cristobalite-like GeSe2 [I-42d, #122], Ta atom occupying a Ge lattice site (Ta_Ge) by HSE06 (remark: this method missed its lab check on levels) => zero-phonon transition energy for electron capture by the q = +1 defect 1.37 eV, lattice reorganization energy λ (e⁻ capture, initial q = +1) 0.17 eV, mean phonon energy ħω for electron capture at q = +1 28 meV, lower bound on the HR factor for electron capture at charge +1 6.1, classical barrier for nonradiative electron capture in the +1 charge state 2.12 eV, luminescence peak if a centre of charge +1 captures an electron radiatively 1.20 eV
4H-SiC, Na atom occupying a Si lattice site (Na_Si), lattice site of multiplicity 2 and Wyckoff letter a, bonded to 4 C, bond lengths averaging 1.88 Å by r²SCAN with HSE06 band edges => zero-phonon transition energy for hole capture by the q = -1 defect 1.62 eV, reorganisation energy λ for hole capture by a centre of charge -1 0.34 eV, avg. phonon energy (h⁺ capture at q = -1) 78 meV, lower limit on the Huang–Rhys factor for hole capture by a center of charge -1 4.4, classical activation barrier to radiationless hole capture at a centre of charge -1 1.21 eV, photoluminescence linewidth at room temperature for recombination of a valence-band hole with the defect in charge state -1 0.40 eV